Zr3Fe2 (space group P4/mmm) by r2SCAN (remark: With all its spins parallel, the crystal lies 14 meV per spin above this order in r2SCAN, which is far less than in the model. So its spins don't follow the model, and none of these values can be relied on) -> magnon energy bandwidth 413 meV
copper manganese oxide (Cu2Mn2O7) (space group C2/c, No. 15) by r2SCAN -> magnon energy bandwidth 299 meV, maximum magnon velocity v_max 64 km s⁻¹